First-principles data

With rVV10, we obtain for tungsten hemicarbide (W2C) in #162 a D(E) averaged from about 0.4 eV below to about 0.4 eV above E_F of 0.557 states/eV per atom.

Calculations on a neutral Co-on-Si antisite (next to 4 Ni) in CoNi2Si6 in P-3m1 (36-atom cell) with PBE (remark: doubtful) yield a D(E) averaged from about 0.4 eV below to about 0.4 eV above E_F of 0.331 states/eV per atom.

Calculations on Ti2MoSi6 in #21 with optB88-vdW yield a D(E) averaged from about 0.4 eV below to about 0.4 eV above E_F of 0.315 states/eV per atom.

With PBE, we obtain for neutral antisite Si on the Pt sublattice (next to 2 Ge and 4 Si) in Pt2GeSi in #51 (32 atoms per supercell) a D(E) averaged from about 0.4 eV below to about 0.4 eV above E_F of 0.311 states/eV per atom.

Calculations on a neutral Mg monovacancy (site 2 of 4) in Mg7La in #123 (biaxial ε_∥ = +2% on (001), 64 atoms/cell) with r2SCAN yield a D(E) averaged from about 0.4 eV below to about 0.4 eV above E_F of 0.510 states/eV per atom.

With PBE, we obtain for a Ga atom occupying a Si lattice site (site 5 of 5) in carborundum (SiC) in #8 (1 out of 15) a D(E) averaged from about 0.4 eV below to about 0.4 eV above E_F of 0.071 states/eV per atom.

With PBEsol, we obtain for a Cd atom occupying an Al lattice site (11-fold site) in Pt2Al3 in #164 (-0.8% biaxial strain in the (0001) plane, 1/27 doping) a D(E) averaged from about 0.4 eV below to about 0.4 eV above E_F of 0.195 states/eV per atom.

With PBE, we obtain for TaWMoP3 in Amm2 a D(E) averaged from about 0.4 eV below to about 0.4 eV above E_F of 0.406 states/eV per atom.

Calculations on an In atom occupying a Sn lattice site in SnWTe4 in #187 (1 out of 4) with optB88-vdW yield a D(E) averaged from about 0.4 eV below to about 0.4 eV above E_F of 0.405 states/eV per atom.

Calculations on a Cd atom occupying an In lattice site (4-fold site) in In2NAs in #156 (25% Cd substitution) with PBEsol yield a D(E) averaged from about 0.4 eV below to about 0.4 eV above E_F of 0.228 states/eV per atom.

With LDA, we obtain for a neutral N self-interstitial in Ti2CN in #25 (32 atoms per supercell) a D(E) averaged from about 0.4 eV below to about 0.4 eV above E_F of 0.594 states/eV per atom.

Calculations on a substitutional Au dopant in metallic silver (Ag) (1 out of 27) with r2SCAN (remark: doubtful) yield a D(E) averaged from about 0.4 eV below to about 0.4 eV above E_F of 0.307 states/eV per atom.

Calculations on Hf4ZrTiN4 in #6 with LAK yield a D(E) averaged from about 0.4 eV below to about 0.4 eV above E_F of 0.331 states/eV per atom.

With r2SCAN+rVV10, we obtain for a neutral Mo monovacancy in TaMoSe4 in #187 (24 atoms per supercell) a D(E) averaged from about 0.4 eV below to about 0.4 eV above E_F of 0.687 states/eV per atom.

With LDA, we obtain for TiCoNi2Si2 in #26 a D(E) averaged from about 0.4 eV below to about 0.4 eV above E_F of 0.783 states/eV per atom, a G_H of 57.75 GPa and a polycrystalline Young's modulus (Hill) of 158.5 GPa.

Calculations on a La atom occupying a Ba lattice site in BaPd2P2 in #123 (25% La substitution) with PBE yield a D(E) averaged from about 0.4 eV below to about 0.4 eV above E_F of 0.349 states/eV per atom.